Calculated properties

SCAN+rVV10 predicts that CsKWO2F4 in Cm has an E_mix (ref. Cs2WO2F4 and K2WO2F4, both C2/m) of 19.72 meV per atom.